r²SCAN on r²SCAN+rVV10 geometries gives a surface O atom (bonded to 3 Zr, and to Hf of the adsorbate; 0.3 Å below the adsorbate-free surface's top heavy atom) beside the adsorbed product of the step HfCl3* → HfCl2* + Cl* (earlier: HfCl4 dissociates at its bond to Cl) on pristine (-111) facet of m-ZrO2 (adsorbed at a surface density of 0.75 × 10¹⁴ per cm²) (remark: the product may have lower forms) a Bader effective charge of oxygen in the ground state of -1.32 e and a Bader charge of O with the core hole (hole charge included) of -0.82 e.

DD-PBE0 on HSE06 geometries predicts that the Cu interstitial (Cu_i) in alpha-Al2O3 (charge +2, spin 1/2, about Ci symmetry, nucleus: O with 4 Al at 1.91 to 2.07 Å and 1 Cu at 1.93 Å, 1.93 Å from the atom with the most spin, mean of 4 alike) has a ¹⁷O isotropic hyperfine coupling constant of -33.1 MHz, an anisotropic ¹⁷O hyperfine coupling constant b (A∥ = a + 2b) of -13.1 MHz, an e²qQ/h for ¹⁷O of 2.32 MHz and a N↑ − N↓ in the atom's Voronoi cell of 0.066 electrons.

r²SCAN on r²SCAN+rVV10 geometries gives a C atom (in C2H5; bonded to 3 H and C) of reacted AlEt3 (split into C4H10Al (on O) and C2H5 (on Ga)) on bare non-crystalline InGaZnO4 (adsorbed at a surface density of 0.86 × 10¹⁴ per cm²) (remark: one small patch, and a learned potential made the glass; other products may be lower) a Bader effective charge of carbon in the ground state of 0.01 e, a Bader charge of C with the core hole (hole charge included) of -1.08 e and a number of electrons gained by the adsorbate on core-hole formation from Bader analysis, which overestimates the charge transfer of 0.20.

ωB97M-V//ωB97X-D3(BJ) gives the gas-phase dissociative electron attachment e⁻ + GaCl2(NHtBu) → GaCl2 + NHtBu⁻ (remark: not checked against measurements) a thermodynamic threshold energy at 0 K of 2.71 eV.

HSE06 gives Sn on Sb's site in AlSb (F-43m) (remark: a lower state may be missing; a further charge may be stable; not checked against measurements) a most positive stable charge of 0.00 e and a q_min (lowest stable charge state) of -1 e.

optB88-vdW//rev-vdW-DF2 predicts that Al(CH3)3 adsorbed on Al-terminated θ-CuAl2(001) precovered with 2.2 hfac per nm² (1.83 nm² cell, hfac: hexafluoroacetylacetonate) (remark: the same calculation in rev-vdW-DF2 missed its lab check on clean surfaces; the layer rearranges into a lower form than its reference; the search may have missed a lower arrangement of the layer; the clean surface's cell may differ in width; it binds differently on the clean surface) has a change in adsorbate binding energy from the clean surface (positive = weakened, negative = strengthened) of 0.26 eV.

r²SCAN + a Boltzmann-Landauer line model predicts that a CsCl-type RuAl polycrystalline interconnect with a 1 nm dielectric liner (trench twice as deep as wide, 295 K, diffuse walls, no grain boundaries) (remark: not checked against measurements; some of the line model's inputs missed their lab checks) has a resistance per length, 12 nm wide trench of 462 Ω/μm.

vdW-DF2 predicts that NF3(ads) on TiN(111) with oxygen termination (1 ML, next nitrogen sites) and an H:O ratio of 1:3 in the terminating layer, H being bound to O (coverage 1.08 per nm², reacted: split into NF2 (on Ti) and F (on Ti), 1 F-N bond opened) (remark: not checked against measurements; an idealized termination; other products may be lower) has a reactive adsorption energy relative to the gas-phase molecule (negative = exothermic) of -4.30 eV.

RPBE//rev-vdW-DF2 predicts that NHN* dissociation to N2* + H* at the (110) surface of molybdenum (remark: not checked against measurements) has an energy change of the surface reaction, each species adsorbed on its own of -0.35 eV.

HSE06-D3(BJ)//r²SCAN+rVV10 predicts that the etch step (*Si)2(*SiCl)Si• + FNO(g) → (*Si)2(*SiCl)SiF + NO(g) (the dangling bond taking F from FNO) on silicon (100) surface in the 2×1 reconstruction with one chlorine atom at each end of every dimer (in-plane cell area of 1.18 nm²) (remark: not checked against measurements) has an energy of the separated products relative to the separated reactants of -2.92 eV.

scalar-relativistic LDA gives the K–Br pair (neutral atoms, isolated) (state: lowest found, energy reference: free atoms) (remark: not checked against measurements) a two-body interaction energy at 1.8 Å separation of 4.054 eV, a two-body interaction energy at 2 Å separation of -0.423 eV, a two-body interaction energy at 2.2 Å separation of -2.738 eV and a two-body interaction energy at 2.4 Å separation of -3.828 eV.

PBE0-D3(BJ)/SMD//B3LYP-D4 gives HCl attack on a Sc(OH)2(H2O)-OSc(OH)2(H2O) cluster representing Sc2O3 with Sc–O bond rupture in aqueous medium (via initial addition of the incoming ligand to the metal, 1 M etchant as a preformed complex, 3 added explicit waters) (remark: this method missed its lab check; the change with temperature is unreliable; the metal has fewer neighbors than in many solids, so may react far more easily than its film; the metal may hold too few waters; ωB97M-V's barriers on metals are below measured ones; forms with a further bridge, which can be much lower, were left out) a log10 of the Eyring rate constant per bond (s⁻¹) at 80 °C and 1 M preassociated etchant of 5.0.